Computed values

monoclinic hafnium oxide, pair made of substitutional titanium on the hafnium site and substitutional zirconium on the hafnium site, charge -2, spin 1, about C1 symmetry, nucleus: Hf with 7 O at 2.05 to 2.25 Å, 4.02 Å from the atom with the most spin by HSE06 (remark: hardly checked against measurements for such a metal; the isotropic part lacks core polarization) → isotropic ¹⁷⁷Hf hyperfine coupling a 2.21 MHz, axial ¹⁷⁷Hf hyperfine coupling b (A∥ = a + 2b) 0.18 MHz
HfZrO4 [Pc], Ta on Hf's site next to Y on Hf's site, polar orthorhombic phase, Hf and Zr in alternate (001) planes, charge +1, spin 1/2, about C1 symmetry, nucleus: Hf with 7 O at 2.09 to 2.28 Å, 2.12 Å from the atom with the most spin by HSE06 (remark: a lower, rearranged state exists; the isotropic part lacks core polarization) → isotropic ¹⁷⁷Hf hyperfine coupling a -16.5 MHz, axial ¹⁷⁷Hf hyperfine coupling b (A∥ = a + 2b) -0.51 MHz